First-principles data

| compound | space group | case | theory | remark | result |
|---|---|---|---|---|---|
| Bi3SbTe6 | R-3m | interstitial Ru, an ordered alloy | DD-RSH-CAM | a lower state may be missing; a charge may not be stable; a further charge may be stable; this method missed its lab check | highest stable charge q 2 e; lower end of the stable charge-state range 0.00 e |
| Al4Sb3As | P-43m | interstitial Ni, an ordered alloy | DD-RSH-CAM | a lower state may be missing; a further charge may be stable; this method missed its lab check | highest stable charge q 2 e; lower end of the stable charge-state range 0.00 e |
| GaAl3P4 | P-43m | Cu replacing Al (Cu(Al)), ordered alloy | HSE06 | a charge may not be stable; this method missed its lab check | highest stable charge q 1 e |
| hexagonal cadmium(II) selenide | - | Au in an interstitial position (Au(i)) | r2SCAN+rVV10 with HSE06 band edges | a lower state may be missing; a further charge may be stable | highest stable charge q 1 e; lower end of the stable charge-state range 0.00 e |
| rock-salt lead(II) selenide | Fm-3m | Hf replacing Pb (Hf(Pb)) | HSE06 | a further charge may be stable; this method missed its lab check | highest stable charge q 2 e; lower end of the stable charge-state range 0.00 e |
| c-boron monophosphide | - | K in an interstitial position (K(i)) | HSE06 | a lower state may be missing; the carriers may be the host's own; a further charge may be stable; this method missed its lab check | highest stable charge q 1 e |
| Ga3AlP4 | P-43m | Ca on Ga's site, an ordered alloy | r2SCAN with HSE06 band edges | this method missed its lab check | highest stable charge q 0.00 e; lower end of the stable charge-state range -1 e |
| zinc-blende ZnSe | - | Mn in an interstitial position (Mn(i)) | HSE06 | a lower state may be missing; a further charge may be stable; this method missed its lab check | highest stable charge q 2 e; lower end of the stable charge-state range 0.00 e |
| α-Ga2O3 | R-3c | interstitial Mn | DD-RSH-CAM | a lower state may be missing; a charge may not be stable; the carriers may be the host's own; a further charge may be stable; this method missed its lab check | highest stable charge q 7 e |
| zinc-blende ZnS | F-43m | Co on Zn's site | r2SCAN with HSE06 band edges | a further charge may be stable; this method missed its lab check | highest stable charge q 0.00 e; lower end of the stable charge-state range -1 e |
| orthorhombic ZrPbO3 | - | Er replacing Pb, at the 4h position with 8 O nearest neighbours, average bond length 2.73 Å | r2SCAN with HSE06 band edges | the carriers may be the host's own; this method missed its lab check | highest stable charge q 1 e |
| CuAu-ordered AlGaAs2 | - | Br replacing As, atomically ordered alloy | DD-RSH-CAM | - | highest stable charge q 2 e |
| dizinc stannate (Zn2SnO4) | P4_122 | Be replacing Zn (Be(Zn)), 4a site, CN = 6 (O), d_avg = 2.13 Å | HSE06 | the carriers may be the host's own; a charge may not be stable | highest stable charge q 2 e |
| ZnInGaO4 | R3m | Co on In's site | HSE06 | this method missed its lab check | highest stable charge q 1 e; lower end of the stable charge-state range -1 e |
| trigonal LN | - | Au in an interstitial position (Au(i)) | r2SCAN with HSE06 band edges | a further charge may be stable; a lower state may be missing; the guest may have taken a host atom's site | highest stable charge q 5 e; lower end of the stable charge-state range 1 e |
| C-type Dy2O3 | - | Pb replacing Dy, 8a site, CN = 6 (O), d_avg = 2.28 Å | DD-RSH-CAM | this method missed its lab check | highest stable charge q 1 e |
| orthorhombic SBT | Cmc2_1 | C replacing Ta (C(Ta)) | r2SCAN with HSE06 band edges | this method missed its lab check | highest stable charge q 3 e; lower end of the stable charge-state range -1 e |
| InAl3P4 | P-43m | C in an interstitial position (C(i)), ordered alloy | DD-RSH-CAM | a lower state may be missing; a charge may not be stable; this method missed its lab check | highest stable charge q 2 e; lower end of the stable charge-state range -2 e |
| normal spinel magnesium aluminum oxide | - | Ti replacing Mg (Ti(Mg)) | DD-RSH-CAM | a further charge may be stable; this method missed its lab check | highest stable charge q 2 e; lower end of the stable charge-state range 0.00 e |
| zinc-blende gallium(III) phosphide | - | Nb replacing Ga (Nb(Ga)) | DD-RSH-CAM | a charge may not be stable | highest stable charge q 2 e |
| MgZn7Se8 | F-43m | interstitial Mn, an ordered alloy | r2SCAN with HSE06 band edges | a lower state may be missing; a further charge may be stable | highest stable charge q 2 e; lower end of the stable charge-state range 0.00 e |
| ZrO2 | P42/nmc | Ce on Zr's site | DD-RSH-CAM | a further charge may be stable; not checked against measurements | highest stable charge q 0.00 e |
| Mg3CdTe4 | P-43m | Re replacing Mg (Re(Mg)), ordered alloy | DD-RSH-CAM | a charge may not be stable | highest stable charge q 3 e; lower end of the stable charge-state range -1 e |
| Al7BN8 | Cm | interstitial Fe, an ordered alloy | DD-RSH-CAM | a lower state may be missing; this method missed its lab check | highest stable charge q 3 e |